Computed values

Nb3WV2C6 (Pm), neutral Nb vacancy (site 3 of 3), 24-atom cell, from the pure elements
functional: HSE06
remark: doubtful: it includes the strain energy of another functional's geometry
E<sub>f</sub>: 4.56 eV

BaAgCuSb2 (P4/nmm), (100) surface, 9.4 Å film
functional: r²SCAN+D3(BJ)
mean density of states in a window of roughly ±0.2 eV centred on E<sub>F</sub>: 0.421 states/eV per atom

Y<sub>2</sub>PtAs<sub>2</sub>, (11-20) thin film, about 8 Å thick (on the ordered crystal's own axes), with Pd for the outermost Pt
functional: PBEsol
avg. NN distance r<sub>NN</sub>: 2.664 Å
vertical distance between the top and bottom atoms: 6.763 Å
minimum distance d<sub>min</sub> from a substitution site to any atom in the rest of the slab: 2.522 Å

Hf<sub>2</sub>MoSi<sub>2</sub> (P4/mbm)
functional: PBEsol+DMFT
largest screened d-shell local moment in the paramagnetic phase: 0.114 Bohr magnetons
max. d-shell μ<sub>inst</sub>: 1.724 Bohr magnetons
mass enhancement m*/m: 1.056

TiVW (P4/nmm), (100) surface, 6.2 Å film
functional: r²SCAN+SOC
remark: doubtful: it includes the strain energy of another functional's geometry
γ<sub>surf</sub>: 2.75 J m-2

Al<sub>2</sub>S<sub>3</sub> (C2/m), (100) surface plane, 14.9 Å film
functional: rev-vdW-DF2
ionization potential: 6.32 eV

BaSrGe<sub>3</sub> (C2/c), aluminum incorporated on the germanium sublattice (site 2 of 3), 1 in 18
functional: rev-vdW-DF2
mean density of states in a window of roughly ±0.4 eV centred on E<sub>F</sub>: 0.449 states/eV per atom

La2YAlO6 (P21/c)
functional: r²SCAN
mean Y–neighbor distance (6 nearest neighbors): 2.227 Å
mean Al–neighbor distance (6 nearest neighbors): 1.940 Å

InTeS (Cmcm), (110) surface, 11.3 Å film
functional: LDA
mean density of states in a window of roughly ±0.2 eV centred on E<sub>F</sub>: 0.259 states/eV per atom

Sr<sub>3</sub>MgIn (Cmcm)
functional: r²SCAN
unit-cell edge length a: 5.846 Å
unit-cell parameter b: 22.71 Å
length of lattice vector c: 5.844 Å
density: 3.441 g/cc
avg. NN distance r<sub>NN</sub>: 3.536 Å
minimum atomic pair distance r<sub>min</sub>: 3.531 Å

MgLa2Sn9 (P4/mmm), Pb substituting for Sn (site 3 of 4), 1 in 18
functional: PBEsol
mean density of states in a window of roughly ±0.4 eV centred on E<sub>F</sub>: 0.505 states/eV per atom

In8P4As3Sb (Cm), neutral In vacancy (site 6 of 8), 32-atom cell, from the pure elements
functional: LDA
remark: doubtful: it includes the strain energy of another functional's geometry
E<sub>f</sub>: 3.64 eV